Computed values

Formula  System  Method  Remark  Result
reaction MoCp(CO)2(NO)* → Mo(cyclo[CCHCHCHCH])(CO)2(NO)* + H* on Mo(321)  -  r2SCAN+rVV10//rev-vdW-DF2  this method puts whole depositions too far uphill  ΔE_rxn (species adsorbed separately) -0.69 eV
amorphous SiO2 surface with an OH density of 4.1 nm⁻²  reaction O-H* + Hf(NMe2)4 → O-Hf(NMe2)3* + HNMe2 (Hf(NMe2)4 = tetrakis(dimethylamido)hafnium) at a full inhibitor layer of butylphosphonic acid (bound by BuPO3H2 + OH* → PC4H10O3* + H2O; 3.4 per nm²), less one molecule per cell,, 1.45 nm² supercell  optB88-vdW//r2SCAN+rVV10  not checked against measurements; one patch of a glass that a learned potential made; the slab has a lower form  energy of the adsorbed products relative to the separated reactants -1.44 eV
loss of the cyclic C(CHCH3)CHCHCHCH ligand from adsorbed Ni(cyclo-C(CHCH3)CHCHCHCH) to the Ni(111) surface, leaving Ni*  -  RPBE//rev-vdW-DF2  this method puts whole depositions too far uphill  ΔE_rxn (species adsorbed separately) -0.04 eV
amorphous Si2N2O surface bearing 1.7 NH2 groups, 3.4 OH groups and 3.4 NH groups per square nanometer  etch step (*N)(*O)2Si(NH2) + HF(g) + H2O(g) → (*N)(*O)2SiF + H2O(g) + NH3(g) (HF replacing NH2, with H2O as the proton's relay), fourfold-coordinated Si, initially 1.63/1.64 Å from its O neighbors and 1.71/1.72 Å from its N neighbors, 1.71 Å bond dissociates, 1.18 nm² simulation cell  rev-vdW-DF2//r2SCAN+rVV10  not checked against measurements; its edge-sharing tetrahedra may be unusually reactive; one patch of a glass that a learned potential made; one site of one small amorphous model; the surface is metastable, as it has a lower form  reaction energy from separated reactants to separated products -0.83 eV; ΔE_rxn from isolated reactants to adsorbed products (before desorption) -2.02 eV; total desorption energy of the two gaseous products 1.19 eV
Si0.5Ge0.5(100)-(2×1), with one F on each dimer atom  etch step (*Ge)(*GeF)(*Si)SiF → the surface without it + SiF2(g) (SiF2 leaving, with its neighbour's F), initial first coordination shell of one Si: F, Si, Ge and Ge at 1.59, 2.36, 2.39 and 2.47 Å respectively, in-plane cell area 1.22 nm²  HSE06-D3(BJ)//r2SCAN+rVV10  r2SCAN+rVV10 missed its lab check on desorption; for the first to leave a perfect terrace; one random arrangement of the alloy; other bonds change too  energy change of reaction through to fully separated products 3.16 eV
bare MgO(100) slab  etch step *OH + *OH → *O + H2O(g) (H2O forming from OH and a neighbouring OH; once the site has reacted with 2 HF), 1.41 nm² surface cell  HSE06-D3(BJ)//r2SCAN+rVV10  not checked against measurements; the initial surface may have a lower form  rxn energy (to sep. products) 1.38 eV; reaction energy (to the adsorbed products, before desorption) -0.11 eV
HCN(ads) → CN(ads) + H(ads) on NiSi(111) with mixed Ni/Si termination  -  rev-vdW-DF2  not checked against measurements  ΔE_rxn (species adsorbed separately) 0.58 eV
*CH3C(C)CH2 + *O → *CH3C(C)CH + *OH on Ru(0001)  -  RPBE//rev-vdW-DF2  not checked against measurements  ΔE_rxn (species adsorbed separately) 0.45 eV
Si(100)-(2×1) with two H per dimer, one on each dimer atom  reaction Si-H* + MoOF4 → Si-F* + MoHOF3, 1.18 nm² supercell  r2SCAN+rVV10  not checked against measurements  energy of the adsorbed products relative to the separated reactants -0.30 eV; reaction energy from the separated reactants to the separated products 0.21 eV; gaseous product desorption energy 0.51 eV
amorphous Al2O3 surface with an OH density of 7.2 nm⁻²  reaction [C4H10O3Si]H* + MoO2Cl2 → [C4H10O3Si]MoO2Cl* + HCl at a full inhibitor layer of butyltrihydroxysilane (bound by Si(nBu)(OH)3 + OH* → SiC4H11O3* + H2O; 3.6 per nm²), less one molecule per cell,, 1.11 nm² supercell  ωB97M-V//r2SCAN+rVV10  not checked against measurements; one patch of a glass that a learned potential made; the reference layer relaxed to a lower form; the separated products may be too high; the slab has a lower form  reaction energy from the separated reactants to the separated products -0.05 eV
CH2C(ads) → CHC(ads) + H(ads) on Al3Sc(111) with mixed Al/Sc termination  -  optB88-vdW//rev-vdW-DF2  not checked against measurements  ΔE_rxn (species adsorbed separately) 0.19 eV
elementary step Ir(CH3C(CH2)CH3)(CO)3* → Ir(CO)3* + CH3C(CH2)CH3* over Al–Ir-terminated IrAl(110)  -  optB88-vdW//rev-vdW-DF2  this method puts whole depositions too far uphill  ΔE_rxn (species adsorbed separately) -0.44 eV
Ti(0001) with its terrace covered by 0.8 F per nm²  etch step *TiF2 + *F → TiF3(g) (the Ti is an adatom, and takes F from the terrace), 1.19 nm² surface cell  r2SCAN+rVV10  not checked against measurements; r2SCAN+rVV10's magnetism here may be an artefact  ΔE to the adsorbed final state, prior to desorption 0.53 eV
the reaction C2H6* → C2H5* + H* on Cu(111)  -  RPBE//rev-vdW-DF2  not checked against measurements  ΔE_rxn (species adsorbed separately) 1.30 eV
dissociation of adsorbed CH2C(O)CHCO into adsorbed CHC(O)CHCO and H on Co(0001)  -  rev-vdW-DF2  not checked against measurements  ΔE_rxn (species adsorbed separately) 0.31 eV
dissociation of adsorbed CF2O into adsorbed CFO and F on Rh(211)  -  rev-vdW-DF2  not checked against measurements  ΔE_rxn (species adsorbed separately) -1.00 eV